Computed values

Compound & Space group & System & Method & Result \\
\hline
ordered AlTe0.25Se0.25S0.5 & P3m1 & biaxially strained by +1.5% in the (0001) plane & r2SCAN+D3(BJ) & average volume per atom 25.2 Å³ per atom \\
Ge3C & P-4m2 & - & revPBE & lowest zone-center optical phonon frequency (negative if imaginary) 103.8 cm-1 \\
Zr3SnO8 & R-3 & - & TPSS & calculated lowest direct band-gap energy E_dir 3.820 eV \\
HfMoN2 & P-3m1 & - & rev-vdW-DF2 & E_f -1.05 eV per atom \\
CdPb2SeTe2 & P3m1 & - & PBEsol & crystallographic density D_x 6.111 g/cm3; mean nearest-neighbor separation 2.886 Å; lattice constant a 4.548 Å; lattice constant c 13.06 Å; avg. NN distance at the Pb site (4 neighbors) 3.041 Å \\
FeVS2Te2 & - & sheet & MS2 & density of states within about 0.2 eV of the Fermi energy 0.231 states/eV per atom; spin polarisation in the vicinity of the Fermi level 22.52 %; highest spin moment of any atom 0.575 μ_B \\
NaFeMnO4 & Imma & -0.75% uniaxial strain parallel to [001] & PET-OMat-S (machine-learned potential) & strain-induced change in total energy 0.184 meV per atom; uniaxial stress (+ tensile, − compressive) -0.650 GPa \\
Sn2SiC & R3m & at 2 GPa & rVV10 & density of states within about 0.2 eV of the Fermi energy 0.429 states/eV per atom; average v_F 6.657 10⁵ m/s \\